bare, unpassivated (101̄0) AlN, C atom (bonded to 3 H and N; one of 4 alike) of intact adsorbed SiMe2(NMe2)2, coverage 1.08 per nm²; PBEsol ΔSCF on r2SCAN+rVV10 geometries (remark: not checked against measurements; at best metastable, as a reacted form is lower); C 1s CLS (ref.: C bonded to 3 H and 1 N in BDMADMS gas) 0.41 eV
α-cristobalite SiO2(101) with 4.9 single silanols per nm², C atom (in C13H17HfO; bonded to H, 2 C and Hf; one of 8 alike) of the adsorbed product of the step O-H* + Hf(MeCp)2Me(OMe) → O-Hf(MeCp)2(OMe)* + CH4, coverage 0.61 per nm²; HSE06 ΔSCF on r2SCAN+rVV10 geometries (remark: not checked against measurements; the product may have lower forms); core-level C 1s binding-energy shift (relative to C bonded to H, 2 C and Hf in gaseous Hf(MeCp)2Me(OMe), 1.42, 1.42 and 2.50 Å from its heavy neighbours) 0.37 eV
4H-silicon carbide, interstitial N next to P at the Si position, 4H polytype, charge 0, on the Si site with 4 C at 1.89 to 1.90 Å, atom: C with 1 N at 1.42 Å and 3 Si at 1.84 to 1.85 Å, 1.4 Å from the defect; HSE06 ΔSCF on r2SCAN geometries (remark: such values missed their lab check); carbon 1s core-electron binding energy minus its value at the same site in the defect-free lattice 0.31 eV; C 1s XPS chemical shift vs. the mean of all carbon sites in the defect-free crystal 0.34 eV
am-HfO₂ with a surface OH concentration of 6.7 per nm², C atom (bonded to 2 H, C and S) of intact adsorbed EtSH, coverage 0.84 per nm²; r2SCAN ΔSCF on r2SCAN+rVV10 geometries (remark: not checked against measurements; one small patch, and a learned potential made the glass); core-level C 1s binding-energy shift (relative to C bonded to 2 H, C and S in gaseous EtSH) -1.13 eV; initial-state part of the C 1s shift (relative to C bonded to 2 H, C and S in gaseous EtSH) 0.32 eV; final-state (screening) part of the C 1s shift (relative to C bonded to 2 H, C and S in gaseous EtSH) -1.45 eV
bare Si(100), with buckled dimers (p(2×2)), C atom (bonded to O, and to Si of the surface) of intact adsorbed CO, coverage 0.85 per nm²; PBEsol ΔSCF on r2SCAN+rVV10 geometries (remark: not checked against measurements; less sure, as electrons probably drifted into a level that the hole pulls down); C 1s core-level shift (CLS) from the line of C bound to O in gas-phase CO -4.74 eV
Ir(111), with a quarter layer of O in fcc hollows (2×2), C atom (bonded to 2 O and C) of intact adsorbed acetic acid, coverage 0.98 per nm²; RPBE ΔSCF on r2SCAN+rVV10 geometries (remark: not checked against measurements; at best metastable, as a reacted form is lower); C 1s XPS chemical shift vs. C bonded to 2 O and C in AcOH vapor with the adsorbate-free substrate's work function added -1.99 eV
pristine α-Al₂O₃(0001), C atom (bonded to 3 H and O) of intact adsorbed SiMe3(OMe), coverage 0.73 per nm²; r2SCAN ΔSCF on r2SCAN+rVV10 geometries (remark: not checked against measurements; at best metastable, as a reacted form is lower); core-level C 1s binding-energy shift (relative to C bonded to 3 H and O in gaseous SiMe3(OMe)) 0.08 eV; initial-state part of the C 1s shift (relative to C bonded to 3 H and O in gaseous SiMe3(OMe)) 1.05 eV; final-state (screening) part of the C 1s shift (relative to C bonded to 3 H and O in gaseous SiMe3(OMe)) -0.97 eV
Ru(0001), with a quarter layer of O in hcp hollows (2×2), C atom (bonded to 2 O and C) of intact adsorbed tBuCOOH, coverage 0.99 per nm²; RPBE ΔSCF on r2SCAN+rVV10 geometries (remark: not checked against measurements); core-level C 1s binding-energy shift (relative to C bonded to 2 O and C in gaseous tBuCOOH, after adding the adsorbate-free surface's work function) -2.04 eV
adsorbate-free CoSi₂(111) cut to expose an intact Si-Co-Si sandwich layer, C atom (in CH3Zn; bonded to 3 H and Zn) of reacted ZnMe2 (split into CH3Zn (on Co) and CH3 (on Si)), coverage 0.91 per nm²; RPBE ΔSCF on r2SCAN+rVV10 geometries (remark: not checked against measurements; other products may be lower); core-level C 1s binding-energy shift (relative to C bonded to 3 H and Zn in gaseous ZnMe2, after adding the adsorbate-free surface's work function) -1.44 eV
bare, unpassivated (100) TiN, C atom (bonded to O and Co) of intact adsorbed CoCp(CO)2, coverage 0.86 per nm²; r2SCAN ΔSCF on r2SCAN+rVV10 geometries (remark: not checked against measurements; partly dissociated, with a bond stretched by over 18%); XPS chemical shift of C 1s from C bonded to O and Co in gas-phase cyclopentadienylcobalt dicarbonyl, with the work function of the surface before adsorption added -4.02 eV; initial-state part of the C 1s shift (relative to C bonded to O and Co in gaseous CoCp(CO)2, after adding the adsorbate-free surface's work function) -1.31 eV; final-state (screening) part of the C 1s shift (relative to C bonded to O and Co in gaseous CoCp(CO)2, after adding the adsorbate-free surface's work function) -2.71 eV
adsorbate-free Mo(110), C atom (in CO; bonded to O, and to 3 Mo of the surface) of the adsorbed product of the step Ru(dmbd)(CO)3 → Ru(dmbd)(CO)2* + CO* (dmbd = 2,3-dimethylbutadiene), coverage 0.89 per nm²; r2SCAN ΔSCF on r2SCAN+rVV10 geometries (remark: not checked against measurements; the product may have lower forms); C 1s core-level shift (CLS), vacuum-referenced by adding the adsorbate-free surface's work function, from the C with bonded neighbors O and Ru in gaseous Ru(dmbd)(CO)₃ -3.92 eV; initial-state part of the C 1s shift (relative to C bonded to O and Ru in gaseous Ru(dmbd)(CO)3, after adding the adsorbate-free surface's work function) -0.41 eV; final-state (screening) part of the C 1s shift (relative to C bonded to O and Ru in gaseous Ru(dmbd)(CO)3, after adding the adsorbate-free surface's work function) -3.51 eV
adsorbate-free Rh(111), C atom (in CH3Cl2Si; bonded to 3 H and Si) of reacted SiMeCl3 (split into CH3Cl2Si (on Rh) and Cl (on Rh)), coverage 1.01 per nm²; PBEsol ΔSCF on r2SCAN+rVV10 geometries (remark: not checked against measurements; other products may be lower); core-level C 1s binding-energy shift (relative to C bonded to 3 H and Si in gaseous SiMeCl3, after adding the adsorbate-free surface's work function) -1.63 eV
bare amorphous InGaZnO4, C atom (bonded to 3 H and N; C-N 1.47 Å) of intact adsorbed (3-dimethylaminopropyl)dimethylindium, coverage 0.86 per nm²; HSE06 ΔSCF on r2SCAN+rVV10 geometries (remark: not checked against measurements; one small patch, and a learned potential made the glass; partly dissociated, with a bond stretched by over 18%; at best metastable, as a reacted form is lower); core-level C 1s binding-energy shift (relative to C bonded to 3 H and N in gaseous InMe2(dmp)) 1.29 eV
monoclinic zirconia (P2₁/c), F at the O position next to C at the O position, charge -1, on the O site with 4 Zr at 2.15 to 2.27 Å and the O site with 3 Zr at 2.05 to 2.16 Å, atom: C with 4 Zr at 2.12 to 2.16 Å, 1 F at 2.61 Å and 2 O at 2.70 to 2.74 Å, part of the defect; PBEsol ΔSCF on r2SCAN geometries (remark: such values missed their lab check; less sure, as charge may have moved towards the hole); C 1s core-level binding energy shift relative to interstitial C in charge state +4 -10.80 eV
N-incorporated SiO₂ on 4H-SiC(112̄0), C atom (bonded to 1 H at 1.08 Å and 3 Si at 1.86 to 1.87 Å; bonded to the added H; 3.9 Å into the 4H-SiC from the interface) at a Si vacancy with added 4 H (charge 0; 1.9 Å into the 4H-SiC from the interface) in a stack; HSE06 ΔSCF (remark: atoms' shifts narrowly missed their lab check; one small model of the interface); E_B(C 1s) − ⟨E_B⟩(C 1s inside defect-free 4H-SiC) -0.05 eV
β-Si3N4(0001) with 6.0 NH2 and 6.0 NH per nm², C atom (in C4H10Al; bonded to 3 H and C; one of 2 alike) of the adsorbed product of the step N-H* + AlEt3 → N-AlEt2* + C2H6, coverage 0.67 per nm²; PBEsol ΔSCF on r2SCAN+rVV10 geometries (remark: not checked against measurements; the product may have lower forms); C 1s CLS (zero at C attached to 3 H and C in gas-phase AlEt3) -1.76 eV